Simulation summary

NbPS (Immm, no. 71), (001) facet, 18.0 Å thick layer by GGA-PBE → mean nearest-neighbour distance 2.466 Å, distance between the top and bottom atomic planes of the slab 16.76 Å, shortest interatomic distance d_min 2.251 Å
ZrTiInC (P-6m2, no. 187), vanadium atom occupying a Ti lattice site, dopant: V, 25% by GGA-PBE → D(E) averaged from about 0.4 eV below to about 0.4 eV above EF 0.416 states/eV per atom